Compound  System  Theory  Remark  Result
underdense amorphous InGaZnO$_4$ of density 4.75 g/cm³  In atom (bonded to 4 O; 3.60 Å from the defect) at an O vacancy (charge 0; the missing O was bonded to 1 In, 1 Ga and 2 Zn; nearest metals Zn at 2.1 Å, Ga at 2.2 Å, In at 2.3 Å, Zn at 2.4 Å and Zn at 3.0 Å)  r²SCAN  such values missed their lab check, which had only other elements; a learned potential made the glass  quadrupole coupling C_Q of ¹¹⁵In -318 MHz; field-gradient asymmetry η 0.50
α-cristobalite SiO$_2$(101) surface with 4.9 single silanols/nm²  etch step (*O)2GeF2 + HCl(g) → (*O)GeClF2 + *OH (HCl breaking the Ge-O back bond; once the site has reacted with 1 HF; Ge in place of the reacting Si atom), in-plane cell area of 1.63 nm²  transition-state theory on HSE06-D3(BJ)//r²SCAN+rVV10  r2SCAN+rVV10 missed its lab check on barriers  log10 of the rate of crossing the barrier in s⁻¹ (from the gas at 1 Torr, per free site, 25 °C) -9.2; log10 of the rate of crossing the barrier in s⁻¹ (from the gas at 1 Torr, per free site, 250 °C) -4.3; log10 of the rate of crossing the barrier in s⁻¹ (from the gas at 1 Torr, per free site, 600 °C) -1.5; log10 of the rate constant of crossing the barrier in s⁻¹ (from the adsorbed state, 25 °C) -5.5; log10 of the rate constant of crossing the barrier in s⁻¹ (from the adsorbed state, 250 °C) 2.1; log10 of the rate constant of crossing the barrier in s⁻¹ (from the adsorbed state, 600 °C) 6.1